First-principles data

Ag₂AsSe₃ (space group Imm2, No. 44); DFT (r2SCAN); E_form: -0.1 eV atom⁻¹
Fr₂K₄Co₂O₅ (space group P4₂/mnm, No. 136); r2SCAN+rVV10; E_form: -1.4 eV atom⁻¹